r²SCAN+rVV10 with HSE06 band edges predicts that a PbZrO$_{3}$(011)/ZnCl$_{2}$(100) junction has a valence-band edge of PbZrO$_{3}$ above that of ZnCl$_{2}$ of 0.991 eV and a conduction-band edge of PbZrO$_{3}$ above that of ZnCl$_{2}$ of -1.04 eV.

r²SCAN with HSE06 band edges predicts that the Eu/GaP(110) metal-semiconductor junction (remark: this method failed a lab check: a barrier's change between two contacts on one III–V crystal; this method failed a lab check: a barrier's change between two nitrides or other such compounds on Si or Ge) has an E$_{c}$ − E$_{F}$ at the interface of 1.20 eV and an E$_{F}$ − E$_{v}$ at the interface of 1.03 eV.

r²SCAN+rVV10 with HSE06 band edges gives a KBr(100)/SrBi$_{2}$O$_{4}$(100) junction a valence-band edge of KBr above that of SrBi$_{2}$O$_{4}$ of -1.18 eV and a conduction-band edge of KBr above that of SrBi$_{2}$O$_{4}$ of 0.802 eV.

r²SCAN+rVV10 predicts that rocksalt mercuric oxide has a formation energy from the elements of -0.32 eV atom⁻¹. In experiments on HgO (yellow, orthorhombic, Pnma), the formation enthalpy is -90.83 kJ/mol (298 K).

r²SCAN+rVV10 gives Cmcm Y3Ge4(001) on P-4m2 InGaSb2(100) [zincblende (110)] (remark: this method failed a lab check: work of separation) a separation work of 1.29 J/m2.

DFT (r2SCAN) gives orthorhombic Ti$_{3}$Si (No. 62) a modulus of elasticity in shear of 64 GPa and an elastic modulus of 164 GPa.

r²SCAN+rVV10 with HSE06 band edges gives Ti(0001) on top of InGaSb$_{2}$(100) [zincblende (110)] (remark: this method failed a lab check: a barrier's change between two metals on one substrate) an E$_{c}$ − E$_{F}$ at the interface of -0.115 eV and an E$_{F}$ − E$_{v}$ at the interface of 0.228 eV.

HSE06 + SOC gives the Ge/Ge$_{0.75}$Si$_{0.25}$ heterojunction on a (001) Ge$_{0.875}$Sn$_{0.125}$ substrate a conduction-band edge of Ge0.75Si0.25 above that of Ge of -0.0536 eV, a valence-band edge of Ge above that of Ge0.75Si0.25 of 0.119 eV, a theoretical E$_{g}$(Ge) of 0.401 eV and a theoretical E$_{g}$(Ge0.75Si0.25) of 0.467 eV.

r²SCAN+rVV10 with HSE06 band edges gives monoclinic MoO$_{2}$(010) on top of SrTe(100) (remark: this method failed a lab check: a barrier's change between two metals on one substrate) an E$_{c}$ − E$_{F}$ at the interface of 1.82 eV and an E$_{F}$ − E$_{v}$ at the interface of 0.378 eV.

DFT (r2SCAN) predicts that the (100) facet of cubic NbZr$_{3}$N (No. 221) has a surface energy per unit area of 1.78 J/m2.

r²SCAN+rVV10 with HSE06 band edges predicts that a MgF$_{2}$(100)/Lu$_{2}$SiO$_{5}$(20$\bar{1}$) junction, coincidence cell 2 has a valence-band edge of MgF$_{2}$ above that of Lu$_{2}$SiO$_{5}$ of -3.25 eV and a conduction-band edge of MgF$_{2}$ above that of Lu$_{2}$SiO$_{5}$ of -0.131 eV.

DFT (r2SCAN) predicts that Ir on InGaAs2(110) has an interface energy E$_{int}$ of 0.937 J/m2.